[PBEsol] rhombohedral KNdTe2 [R-3m, no. 166] (remark: doubtful: the run may have ended in a false, metastable or unconverged electronic or spin state): energy of formation = -1.3 eV per atom